First-principles data

According to optB88-vdW//r²SCAN+rVV10, the reaction [C2H3O2]* + Hf(OiPr)4 → OiPr* + [C2H3O2]Hf(OiPr)3 (Hf(OiPr)4 = tetraisopropoxohafnium) at a full inhibitor layer of acetic acid (bound by AcOH + OH* → C2H3O2* + H2O; 3.4 per nm²) on a-SiO2 slab with 4.1 surface OH per nm² (1.45 nm² of surface per supercell) (remark: not checked against measurements; an unconfirmed saddle; one patch of a glass that a learned potential made; the slab has a lower form) has a transition-state energy referenced to the reactants at infinite separation of -1.17 eV and an activation energy from the adsorbed state of 0.77 eV.
At the r²SCAN+rVV10 level, the reaction HfCp(NMe2)3 → C11H22HfN3* + H* (by C-H scission; HfCp(NMe2)3 = (cyclopentadienyl)tris(dimethylamido)hafnium) at a full inhibitor layer of butanal (bound by butanal → C4H7O* + ½ H2; 4.0 per nm²) on clean W(110) surface (1.48 nm² of surface per supercell) (remark: not checked against measurements) shows a transition-state energy referenced to the reactants at infinite separation of 1.30 eV, an activation energy from the adsorbed state of 2.00 eV and a change in transition-state energy on inhibition, inhibited minus uninhibited, most favourable site on each surface of 4.51 eV.
At the rev-vdW-DF2//r²SCAN+rVV10 level, the reaction O-H* + GaCl3 → O-GaCl2* + HCl at a full inhibitor layer of (dimethylamino)trimethylsilane (bound by SiMe3(NMe2) + H* → SiC3H9* + C2H7N; 2.7 per nm²) on a-Al2O3 slab with 7.2 surface OH per nm² (1.11 nm² of surface per supercell) (remark: not checked against measurements; one patch of a glass that a learned potential made; the slab has a lower form) shows a transition-state energy referenced to the reactants at infinite separation of 0.14 eV, an activation energy from the adsorbed state of 1.19 eV, a change in transition-state energy on inhibition, inhibited minus uninhibited, most favourable site on each surface of 0.80 eV, a reaction energy with the products still adsorbed, referenced to the separated reactants of -0.31 eV and a ΔE_rxn (separated reactants → separated products) of 0.00 eV.
According to ωB97M-V//r²SCAN+rVV10, the reaction WF6 → WF5* + F* on a-HfO2 slab with 6.7 surface OH per nm² (1.19 nm² of surface per supercell) (remark: r2SCAN+rVV10 missed its lab check on barriers; a higher saddle may lie on the way; one patch of a glass that a learned potential made; other bonds change too) has a transition-state energy referenced to the reactants at infinite separation of -1.58 eV.
At the optB88-vdW//r²SCAN+rVV10 level, the reaction [C4H9S]* + Ru(PhEt)(Et-chd) → [C4H9S]Ru(PhEt)* + Et-chd (Ru(PhEt)(Et-chd) = (1-ethyl-1,4-cyclohexadiene)(ethylbenzene)ruthenium) at a full inhibitor layer of butanethiol (bound by BuSH → C4H9S* + ½ H2; 5.6 per nm²) on clean (100) surface of TiN (1.78 nm² of surface per supercell) (remark: not checked against measurements; from a constrained structure, not a true saddle; its electronic state is in doubt; the reference layer relaxed to a lower form) shows a transition-state energy referenced to the reactants at infinite separation of 5.91 eV and an activation energy from the adsorbed state of 6.63 eV.
At the r²SCAN+rVV10 level, the reaction Mo(CO)6 → Mo(CO)5* + CO at a full inhibitor layer of CF3COOH (bound by CF3COOH + NH2* → C2O2F3* + NH3; 3.4 per nm²), less one molecule per cell, on non-crystalline Si3N4 with 4.3 surface NH2 and 4.3 surface NH per square nanometer (1.16 nm² of surface per supercell) (remark: not checked against measurements; its edge-sharing tetrahedra may be unusually reactive; one patch of a glass that a learned potential made; the slab has a lower form) shows a transition-state energy referenced to the reactants at infinite separation of 0.73 eV, an activation energy from the adsorbed state of 1.42 eV, a change in transition-state energy on inhibition, inhibited minus uninhibited, most favourable site on each surface of 0.19 eV, a reaction energy with the products still adsorbed, referenced to the separated reactants of 0.09 eV and a ΔE_rxn (separated reactants → separated products) of 0.23 eV.
At the r²SCAN+rVV10 level, the reaction Hf(NMe2)4 → Hf(NMe2)3* + NMe2* (Hf(NMe2)4 = tetrakis(dimethylamido)hafnium) at a full inhibitor layer of acetylacetone (enol) (bound by Hacac → C5H7O2* + ½ H2; 2.5 per nm²), less one molecule per cell, on clean Ru(0001) surface (1.57 nm² of surface per supercell) (remark: not checked against measurements; from a constrained structure, not a true saddle; the inhibitors move aside, over an unknown barrier) shows a transition-state energy referenced to the reactants at infinite separation of 0.55 eV, an activation energy from the adsorbed state of 1.61 eV and a change in transition-state energy on inhibition, inhibited minus uninhibited, most favourable site on each surface of 3.75 eV.
According to PBE0-D3(BJ) on r²SCAN+rVV10 geometries, the reaction Si-C + NH3 → Si-NH2 + H-C of one molecule with one Si-C bond in amorphous SiBCN with 8 at.% H (Si28B24N54C8H10 model) (minimum from a search over such bonds) (remark: barely checked against measurements; the glass is a bond-switching model; this glass's gap and easiest reactions may be those of defects; probably about 0.2 eV too low, to judge by coupled cluster on molecules; the attacked bond doesn't fully break) has a transition-state energy relative to the gas-phase molecule and pristine glass of -0.50 eV.